According to DFT-r2SCAN, antimony incorporated on the aluminum sublattice in zinc-blende aluminum monophosphide (neutral) has a displacement of Sb from the lattice site of 0.00 Å.